At the optB88-vdW//rev-vdW-DF2 level, the dissociation of adsorbed CH2CCH into adsorbed CHCCH and H on Rh(211) (remark: the same calculation in rev-vdW-DF2 missed its lab check) shows a forward barrier Ea,fwd, referenced to the adsorbed reactant of 0.62 eV.
According to optB88-vdW//rev-vdW-DF2, decomposition of adsorbed CCH2CH2CCCH2CHC to adsorbed CCH2CH2C and adsorbed CCH2CHC on the Ir(211) surface (remark: the same calculation in rev-vdW-DF2 missed its lab check) has a forward barrier Ea,fwd, referenced to the adsorbed reactant of 1.46 eV.
At the optB88-vdW//rev-vdW-DF2 level, CHCCHC* → CCHCC* + H* on Al/Ir-terminated IrAl(110) (remark: the same calculation in rev-vdW-DF2 missed its lab check; a much lower path may exist) shows a forward barrier Ea,fwd, referenced to the adsorbed reactant of 1.35 eV.
At the optB88-vdW//rev-vdW-DF2 level, the reaction cyclo[C(CH2CH3)(SiCl2)CHCHCHCH]* → (EtCp)* + SiCl2* on Si-terminated NiSi2(111) (remark: the same calculation in rev-vdW-DF2 missed its lab check) shows a forward barrier Ea,fwd, referenced to the adsorbed reactant of 1.44 eV.
According to optB88-vdW//rev-vdW-DF2, the formation of TiF* and an adsorbed nitrogen atom from TiNF* on nitrogen/titanium-terminated TiN(100) (remark: the same calculation in rev-vdW-DF2 missed its lab check) has a forward barrier Ea,fwd, referenced to the adsorbed reactant of 3.14 eV.
At the RPBE//rev-vdW-DF2 level, the dissociation of adsorbed NHN into adsorbed NH and N on Ru(10-11) shows a forward barrier Ea,fwd, referenced to the adsorbed reactant of 0.49 eV.
According to optB88-vdW//rev-vdW-DF2, the surface reaction SiI3OC(CH3)(CHC(CH3)(O))(ads) → acac(ads) + SiI3(ads) on CsCl-type RuSi(110) with Ru/Si termination (acac: acetylacetonate) (remark: the same calculation in rev-vdW-DF2 missed its lab check; a lower, chelated state may have been missed; it probably has a faster way to split; only an estimate, as no saddle converged) has a forward barrier Ea,fwd, referenced to the adsorbed reactant of 0.68 eV.
At the RPBE//rev-vdW-DF2 level, *CH3OH → *CH3 + *OH on the Si-terminated (10-12) facet of NbSi2 (remark: a structure isn't fully relaxed; a lower path, on which other bonds change too, may exist) shows a forward barrier Ea,fwd, referenced to the adsorbed reactant of 0.96 eV and a saddle-point energy with respect to the gaseous reactant of 0.89 eV.
According to optB88-vdW//rev-vdW-DF2, the reaction TiCpCl2* → TiCpCl* + Cl* on Al-terminated γ-TiAl(110) (remark: the same calculation in rev-vdW-DF2 missed its lab check) has a forward barrier Ea,fwd, referenced to the adsorbed reactant of 0.31 eV.
According to rev-vdW-DF2, the reaction Ta(NH2)Cp(CO)* → TaCp(CO)* + NH2* on N-terminated ε-TaN(10-11) (remark: this method missed its lab check) has a forward barrier Ea,fwd, referenced to the adsorbed reactant of 0.78 eV.
According to RPBE//rev-vdW-DF2, the dissociation step *CCCC → *CCC + *C on the (110) facet of CoAl terminated by both Al and Co has a forward barrier Ea,fwd, referenced to the adsorbed reactant of 1.67 eV.
According to RPBE//rev-vdW-DF2, the reaction AlF3* → AlF2* + F* on W(110) has a forward barrier Ea,fwd, referenced to the adsorbed reactant of 0.63 eV and a saddle-point energy with respect to the gaseous reactant of -0.68 eV.
According to optB88-vdW//rev-vdW-DF2, the reaction Ni(acac)* → Ni(CH3C(O)CC(CH3)O)* + H* on Al/Ni-terminated NiAl(110) (acac: acetylacetonate) (remark: the same calculation in rev-vdW-DF2 missed its lab check; the barrier may be too low, as DFT didn't follow the whole path) has a forward barrier Ea,fwd, referenced to the adsorbed reactant of 1.14 eV.
According to rev-vdW-DF2, RhH(PF3)3(ads) → RhH(PF3)2(ads) + PF3(ads) on RhSi(011) with Si termination, MnP structure type, axes b < a < c (remark: this method missed its lab check) has a forward barrier Ea,fwd, referenced to the adsorbed reactant of 0.32 eV.
According to rev-vdW-DF2, Al–F bond cleavage in Al(N(CH3)2)2F* to give Al(N(CH3)2)2* and F* on the Al-terminated (100) surface of RuAl (remark: this method missed its lab check) has a forward barrier Ea,fwd, referenced to the adsorbed reactant of 1.18 eV and a saddle-point energy with respect to the gaseous reactant of -2.24 eV.
According to rev-vdW-DF2, SiClF3(ads) → SiClF2(ads) + F(ads) on NiSi(010) (Ni/Si termination, b < a < c) (remark: this method missed its lab check) has a forward barrier Ea,fwd, referenced to the adsorbed reactant of 0.74 eV and a saddle-point energy with respect to the gaseous reactant of 0.49 eV.
At the optB88-vdW//rev-vdW-DF2 level, *SiH3SiH → *SiH3 + *SiH on the Si-terminated (110) facet of Mo5Si3 (remark: the same calculation in rev-vdW-DF2 missed its lab check; the saddle is mainly another motion than the bond's breaking) shows a forward barrier Ea,fwd, referenced to the adsorbed reactant of 0.49 eV.
At the RPBE//rev-vdW-DF2 level, the dissociation of adsorbed N2H4 into 2 adsorbed NH2 on Mo(110) at a Cp precoverage of 1.7 nm⁻² (lateral cell area: 1.75 nm²) shows a forward barrier Ea,fwd, referenced to the adsorbed reactant of 0.22 eV and a reverse activation energy relative to the separately adsorbed products of 2.88 eV.
According to optB88-vdW//rev-vdW-DF2, the dissociation step *CNH2 → *NH2 + *C on the (111) facet of Al3Sc terminated by both Al and Sc (remark: the same calculation in rev-vdW-DF2 missed its lab check) has a forward barrier Ea,fwd, referenced to the adsorbed reactant of 1.17 eV.
According to optB88-vdW//rev-vdW-DF2, the reaction Al(CH3CH(CH2)CH3)(acac)* → Al(CH3CH(CH2)CH3)* + acac* on Al-terminated θ-CuAl2(001) (acac: acetylacetonate) (remark: the same calculation in rev-vdW-DF2 missed its lab check; DFT didn't follow the whole path) has a forward barrier Ea,fwd, referenced to the adsorbed reactant of 0.93 eV.
According to r2SCAN+rVV10//rev-vdW-DF2, the reaction TiCpCl3* → Ti(cyclo[CCHCHCHCH])Cl3* + H* on Si-terminated C54-TiSi2(111) (remark: the same calculation in rev-vdW-DF2 missed its lab check) has a forward barrier Ea,fwd, referenced to the adsorbed reactant of 1.02 eV and a saddle-point energy with respect to the gaseous reactant of 0.43 eV.
At the r2SCAN+rVV10//rev-vdW-DF2 level, the reaction MoO2Cl* → MoOCl* + O* on Si-terminated hexagonal MoSi2(10-11) (remark: the same calculation in rev-vdW-DF2 missed its lab check; only an estimate, as no saddle converged) shows a forward barrier Ea,fwd, referenced to the adsorbed reactant of 0.65 eV.
According to optB88-vdW//rev-vdW-DF2, the reaction SiClOC(CH3)(CHC(CH3)(O))* → acac* + SiCl* on Co/Si-terminated CoSi2(110) (acac: acetylacetonate) (remark: the same calculation in rev-vdW-DF2 missed its lab check) has a forward barrier Ea,fwd, referenced to the adsorbed reactant of 0.81 eV.
According to r2SCAN+rVV10//rev-vdW-DF2, *W(OH)Cl4 → *WOCl4 + *H on t-WSi2(112) (tetragonal phase, Si-terminated) (remark: the same calculation in rev-vdW-DF2 missed its lab check; the surface itself rearranges; only an estimate, as no saddle converged) has a forward barrier Ea,fwd, referenced to the adsorbed reactant of 0.99 eV.